| crystal | system | functional | remark | result |
|---|---|---|---|---|
| α-quartz SiO2(0001) slab terminated with 9.7 fluorine atoms per nm² | etch step (*O)SiF3 + HF(g) + NH3(g) → *OH + NH3(g) + SiF4(g) (HF breaking the last Si-O back bond, with NH3 as the proton's relay; once the site has reacted with 1 HF), 1.44 nm² cell | r²SCAN+rVV10 | this method missed its lab check on barriers; a barrierless path may exist | activation barrier from an intermediate 0.71 eV; TS energy relative to isolated reactants -0.52 eV; reverse barrier height measured from the adsorbed product state 0.90 eV; overall reaction barrier, taken as the greatest climb from any state to a later one on the energy profile including desorption 1.33 eV |
| Si(110) with a monolayer of H (one on each outermost Si atom) | etch step (*Si)(*SiH)2Si(OCH3) + HCl(g) → (*Si)(*SiH)SiCl(OCH3) + *SiH2 (HCl breaking the Si-Si chain bond), 1.25 nm² cell | rev-vdW-DF2//r²SCAN+rVV10 | r2SCAN+rVV10 missed its lab check on barriers | energy barrier from the adsorbed reactants to the transition state 1.46 eV; TS energy relative to isolated reactants 1.23 eV; reverse barrier 0.96 eV; effective activation energy E_a,eff (greatest rise from any state to any later state) 1.46 eV |
| hydroxylated rutile SnO2(110) (4.7 terminal OH nm⁻², 4.7 bridging OH nm⁻²) | reaction O-H* + InMe3 → O-InMe2* + CH4 (first ligand exchange), 1.29 nm² cell | HSE06-D3(BJ)//r²SCAN+rVV10 | r2SCAN+rVV10 missed its lab check on barriers; other bonds change too; sensitive to the slab's thickness | activation barrier from the adsorbed state 0.25 eV; E_TS relative to separated reactants -0.67 eV; activation energy of the reverse reaction starting from the adsorbed products 1.71 eV; energetic span of the reaction path, desorption included (largest rise from any state to a later one) 0.25 eV |
| clean InAs(001) with the β2(2×4) reconstruction | reaction Ga(CH3)3(g) → Ga(CH3)2* + CH3* (dissociative adsorption) at the two atoms of one dimer (bare As and bare As), the dimer is a top one, 2.96 nm² cell | HSE06-D3(BJ)//r²SCAN+rVV10 | r2SCAN+rVV10 missed its lab check on barriers | activation barrier from the adsorbed state 1.31 eV; E_TS relative to separated reactants 0.47 eV; reverse barrier 1.99 eV; ΔE‡_overall, largest rise from any state to a subsequent one 1.31 eV |
| fluorinated bixbyite In2O3(111), with 3.4 F per nm² | ligand transfer F* + SiCl4 → Cl* + SiFCl3, which hands Cl to a top In atom (originally bonded to 3 O and 3 F), 1.78 nm² cell | rev-vdW-DF2//r²SCAN+rVV10 | r2SCAN+rVV10 missed its lab check on barriers; the reagent may bind far more strongly at the surface's O | intrinsic activation energy (relative to the adsorbed reactant) 0.84 eV; effective barrier including desorption, defined as the largest rise from any state to a later state 0.84 eV |
| β-ZrF4(100) with one added ZrF4 unit | ligand transfer F* + SnCl4 → Cl* + SnFCl3, which hands Cl to the added Zr atom (originally bonded to 6 F), 1.54 nm² cell | rev-vdW-DF2//r²SCAN+rVV10 | r2SCAN+rVV10 missed its lab check on barriers; a higher saddle may lie on the way; the saddle may be that of another motion | intrinsic activation energy (relative to the adsorbed reactant) 0.16 eV; transition state energy with respect to the separated reactants -0.18 eV; E_a,rev (from the adsorbed products) 0.06 eV; effective barrier including desorption, defined as the largest rise from any state to a later state 0.96 eV |
| bare Pt(111) | reaction BCl3 → BCl2* + Cl* (dissociative adsorption), 1.07 nm² cell | rev-vdW-DF2//r²SCAN+rVV10 | r2SCAN+rVV10 missed its lab check on barriers; its electronic state is in doubt | activation barrier from the adsorbed state 0.11 eV; E_TS relative to separated reactants -0.80 eV; reverse barrier 0.07 eV; ΔE‡_overall, largest rise from any state to a subsequent one 0.11 eV |
| Cl-terminated Ge(001)-(2×1) except at the reaction site | reaction F* + H* → HF(g) (recombinative desorption) at the two atoms of one dimer (Ge-F and Sn-H), 2.56 nm² cell | r²SCAN+rVV10 | this method missed its lab check on barriers | ΔE‡ 1.60 eV; activation energy of the reverse reaction starting from the adsorbed products 1.03 eV |
| bare rutile GeO2(110) | etch step *Ge + *OH + HCl(g) → *Ge-Cl + H2O(g) (HCl turning OH into H2O; once the site has reacted with 1 HCl), 1.07 nm² cell | rev-vdW-DF2//r²SCAN+rVV10 | not checked against measurements; sensitive to the slab's thickness | energy barrier from the adsorbed reactants to the transition state 0.09 eV; TS energy relative to isolated reactants -0.41 eV; reverse barrier height measured from the adsorbed product state 0.14 eV |
| bare rutile TiO2(110) | ligand transfer O* + SiF4 → O-SiF3* + F*, which hands F to a top Ti atom (originally bonded to 5 O), 1.15 nm² cell | RPBE//r²SCAN+rVV10 | not checked against measurements; sensitive to the slab's thickness | intrinsic activation energy (relative to the adsorbed reactant) 0.57 eV; transition state energy with respect to the separated reactants 0.83 eV; reverse barrier 1.24 eV; max_(i<j) (E_j − E_i) along the reaction path 0.83 eV |
| GaAs (110) surface, OH:Ga = 1:1 and H:As = 1:1 in the top layer, OH on Ga and H on As | reaction O-H* + Ti(NMe2)4 → O-Ti(NMe2)3* + HNMe2 (first ligand exchange), 1.35 nm² cell | HSE06-D3(BJ)//r²SCAN+rVV10 | r2SCAN+rVV10 missed its lab check on barriers | activation barrier from the adsorbed state 0.28 eV; E_TS relative to separated reactants -0.78 eV; activation energy of the reverse reaction starting from the adsorbed products 0.72 eV |
| GaN(0001), with three Cl for every four top Ga atoms | ligand transfer Cl* + Hhfac → hfac* + HCl, which hands hfac to a top Ga atom (originally bonded to 3 N and 2 Cl), 1.05 nm² cell | ωB97M-V//r²SCAN+rVV10 | r2SCAN+rVV10 missed its lab check on barriers; a higher saddle may lie on the way; a lower path may exist; the polar slab has an unscreened field | intrinsic activation energy (relative to the adsorbed reactant) 1.09 eV; transition state energy with respect to the separated reactants 0.57 eV |
| chlorine-covered germanium (001) 2×1 surface | reaction Ge2H6(g) + Cl* → GeH3* + GeH3Cl(g) (exchange with a surface group; the two bonds swap partners) at a surface Ge atom, 2.56 nm² cell | HSE06-D3(BJ)//r²SCAN+rVV10 | not checked against measurements; a higher saddle may lie on the way; the saddle covers only a later part of the step | activation barrier from the adsorbed state 1.93 eV; E_TS relative to separated reactants 1.61 eV; energetic span of the reaction path, desorption included (largest rise from any state to a later one) 1.93 eV |
| fluorinated monoclinic HfO2(-111), with 18.3 F per nm² | ligand transfer F* + Al(CH3)3 → CH3* + AlF(CH3)2, which hands CH3 to a top Hf atom (originally bonded to 5 F and 3 O; already with 2 CH3 in place of as many F), 1.31 nm² cell | HSE06-D3(BJ)//r²SCAN+rVV10 | r2SCAN+rVV10 missed its lab check on barriers; a higher saddle may lie on the way; a surface atom is also pulled from its site; the barrier may be largely the molecule's release from another site; the saddle covers only part of the step; the starting surface has a lower form; the surface is metastable, as it has a lower form | intrinsic activation energy (relative to the adsorbed reactant) 0.73 eV; transition state energy with respect to the separated reactants -0.18 eV; E_a,rev (from the adsorbed products) 1.24 eV; effective barrier including desorption, defined as the largest rise from any state to a later state 2.19 eV |
| (0001) facet of LaF3 | ligand transfer F* + B(CH3)3 → CH3* + BF(CH3)2, which hands CH3 to a top La atom (originally bonded to 9 F), 1.33 nm² cell | rev-vdW-DF2//r²SCAN+rVV10 | r2SCAN+rVV10 missed its lab check on barriers; a higher saddle may lie on the way; a lower path may exist; the barrier may be largely the molecule's release from another site; the saddle covers only a later part of the step | intrinsic activation energy (relative to the adsorbed reactant) 1.93 eV; transition state energy with respect to the separated reactants 1.38 eV; effective barrier including desorption, defined as the largest rise from any state to a later state 1.94 eV |
| bare (10-10) face of hexagonal wurtzite ZnO | ligand transfer O* + SOF2 → O-SOF* + F*, which hands F to a top Zn atom (originally bonded to 3 O), 1.34 nm² cell | RPBE//r²SCAN+rVV10 | not checked against measurements | intrinsic activation energy (relative to the adsorbed reactant) 0.55 eV; transition state energy with respect to the separated reactants 0.41 eV; reverse barrier 1.65 eV |
| clean (110)-oriented InP surface | reaction H2O(g) → OH* + H* (dissociative adsorption; OH goes to the In atom and H to the P atom) at two top atoms that face each other across a trough (bare In and bare P), 1.47 nm² cell | RPBE//r²SCAN+rVV10 | r2SCAN+rVV10 missed its lab check on barriers | E_a (from the adsorbed state) 0.84 eV; TS energy relative to isolated reactants 0.36 eV; reverse barrier 0.19 eV |
| 4H-SiC (0001) surface with the remaining sites H-covered | reaction H(g) + Cl* → HCl(g) (abstraction by a radical) at a surface Si atom, a neighbouring Si bears H, 0.98 nm² cell | ωB97M-V//r²SCAN+rVV10 with a CCSD(T) cluster correction | r2SCAN+rVV10 missed its lab check on barriers | activation barrier from the adsorbed state 0.84 eV; E_TS relative to separated reactants 0.83 eV; activation energy of the reverse reaction starting from the adsorbed products 0.60 eV |
| (10-10) face of AlN with all outermost Al singly NH2-terminated and all outermost N singly H-terminated | reaction N-H* + SiH2(NEt2)2 → N-SiH2(NEt2)* + HNEt2 (first ligand exchange), 0.93 nm² cell | HSE06-D3(BJ)//r²SCAN+rVV10 | r2SCAN+rVV10 missed its lab check on barriers; a higher saddle may lie on the way; crowded by its periodic images | E_a (from the adsorbed state) 0.85 eV; TS energy relative to isolated reactants -0.03 eV; E_a,rev (from adsorbed products) 0.93 eV; overall barrier for reaction and desorption, taken as the largest uphill energy difference from any earlier to any later state 0.85 eV |
| uncovered (010) surface of beta-phase Ga2O3 | etch step SOCl2(g) → Cl (on 2 Ga) + SOCl (on 1 Ga and 1 O) (SOCl2 breaking its S-Cl bond), 1.37 nm² cell | rev-vdW-DF2//r²SCAN+rVV10 | not checked against measurements; the surface is metastable, as it has a lower form | energy barrier from the adsorbed reactants to the transition state 0.01 eV; TS energy relative to isolated reactants -1.15 eV; reverse barrier 1.51 eV |
| clean NiO(100) | etch step NF3(g) → F (on 1 Ni) + NF2 (on 1 Ni) (NF3 breaking its N-F bond), 1.38 nm² cell | RPBE//r²SCAN+rVV10 | not checked against measurements; a spin crossing wasn't calculated; no Hubbard U | intrinsic activation energy (relative to the adsorbed reactant) 0.22 eV; transition state energy with respect to the separated reactants 0.43 eV; reverse barrier 1.39 eV; max_(i<j) (E_j − E_i) along the reaction path 0.43 eV |
| clean GaSb(110) | etch step (*Sb)2(*SbH)GaCl → the surface without it + GaCl(g) (GaCl leaving; once the site has reacted with 1 HCl), 1.58 nm² cell | rev-vdW-DF2//r²SCAN+rVV10 | not checked against measurements; it's only for a move to another site; the saddle may be that of another motion | kinetic barrier 1.44 eV; E_a,rev (from the adsorbed products) 0.75 eV; effective barrier including desorption, defined as the largest rise from any state to a later state 1.53 eV |
| otherwise Cl-passivated Si(001)-(2 × 1) surface | reaction I* + H* → HI(g) (recombinative desorption) at the two atoms of one dimer (Ge-I and Ge-H), 2.36 nm² cell | RPBE//r²SCAN+rVV10 | r2SCAN+rVV10 missed its lab check on barriers | reaction barrier 1.45 eV; E_a,rev (from adsorbed products) 0.09 eV; overall barrier for reaction and desorption, taken as the largest uphill energy difference from any earlier to any later state 1.51 eV |
| ScF3(100) at its fivefold site | ligand transfer F* + BCl3 → Cl* + BFCl2, which hands Cl to a top Sc atom (originally bonded to 5 F; already with 2 Cl in place of as many F), 1.62 nm² cell | rev-vdW-DF2//r²SCAN+rVV10 | r2SCAN+rVV10 missed its lab check on barriers; a higher saddle may lie on the way; other bonds change too; the saddle covers only a later part of the step | intrinsic activation energy (relative to the adsorbed reactant) 0.25 eV; transition state energy with respect to the separated reactants -0.74 eV; effective barrier including desorption, defined as the largest rise from any state to a later state 1.01 eV |
| β-Si3N4(0001) with 6.0 NH2 and 6.0 NH per nm² | etch step (*N)2(*NH)SiF + HF(g) → (*N)2SiF2···*NH2 (HF adding across the Si-N back bond (to *NH); biaxially strained by +2%), 1.56 nm² cell | rev-vdW-DF2//r²SCAN+rVV10 | r2SCAN+rVV10 missed its lab check on barriers; a higher saddle may lie on the way | energy barrier from the adsorbed reactants to the transition state 1.28 eV |
| borophosphosilicate glass with three B and two P to 14 Si (modelled as Si28B6P4O75) | reaction B-O + CH3OH → B-OCH3 + H-O of one molecule with one B-O bond, at the bond with the lowest transition state found | PBE0-D3(BJ) on r²SCAN+rVV10 geometries | barely checked against measurements; the glass is a bond-switching model; probably about 0.2 eV too low, to judge by coupled cluster on molecules | activation energy E_a from the lowest-energy pre-reaction state at the bond 0.99 eV |
| glassy CaMgSi2O6 | reaction Mg-O + NH3 → Mg-NH2 + H-O of one molecule with one Mg-O bond, at one 1.97 Å bond picked for a low product, with the attacked Mg bonded to 4 O, and the leaving O to 1 Si and 2 Mg at angles of 112° and 125° to the bond | PBE0-D3(BJ) on r²SCAN+rVV10 geometries | barely checked against measurements; a learned potential made the glass; other bonds change too; probably about 0.2 eV too low, to judge by coupled cluster on molecules; the search is unsure in glasses with a metal; includes the molecule's move from another atom, where it may react more easily; the attacked bond doesn't fully break | activation energy E_a from the lowest-energy pre-reaction state at the bond 1.52 eV |
| hydroxylated hexagonal La2O3(0001) with a surface OH concentration of 10.0 × 10¹⁴ cm⁻² | reaction O-H* + WF6 → O-WF5* + HF (first ligand exchange), 1.20 nm² cell | ωB97M-V//r²SCAN+rVV10 | r2SCAN+rVV10 missed its lab check on barriers; a higher saddle may lie on the way; a more strongly bound state lies off this path; other bonds change too | activation barrier from the adsorbed state 1.05 eV |
| clean (-111) facet of m-ZrO2 | ligand transfer O* + BF3 → O-BF2* + F*, which hands F to a top Zr atom (originally bonded to 6 O), 1.33 nm² cell | HSE06-D3(BJ)//r²SCAN+rVV10 | not checked against measurements; a higher saddle may lie on the way; the ligand ends on another atom; the saddle covers only a later part of the step | intrinsic activation energy (relative to the adsorbed reactant) 0.29 eV; transition state energy with respect to the separated reactants -2.09 eV |
| otherwise uncovered (10-10) surface of InN | reaction H* + H* → H2(g) (recombinative desorption) at two top atoms that face each other across a trough (In-H and N-H), 1.61 nm² cell | r²SCAN+rVV10 | this method missed its lab check on barriers | ΔE‡ 1.53 eV; activation energy of the reverse reaction starting from the adsorbed products 0.05 eV; energetic span of the reaction path, desorption included (largest rise from any state to a later one) 1.63 eV |
| otherwise H-covered diamond(110) | reaction CH3* → CH2* + H* (decomposition of an adsorbed fragment; the group's H moves to a surface C atom that is bonded to its site) at two bonded surface atoms (C-CH3 and bare C), 1.07 nm² cell | HSE06-D3(BJ)//r²SCAN+rVV10 with a CCSD(T) cluster correction | r2SCAN+rVV10 missed its lab check on barriers | reaction barrier 1.75 eV; reverse barrier 1.85 eV |
| bare cubic TaN(100), distorted | etch step Cl2(g) → 2 Cl (each on 1 Ta) (Cl2 breaking its Cl-Cl bond), 1.54 nm² cell | r²SCAN+rVV10 | not checked against measurements; no saddle was found; the ideal slab's distortion is peculiar to this cell | barrier height measured from the initial state of the reaction path 0.00 eV |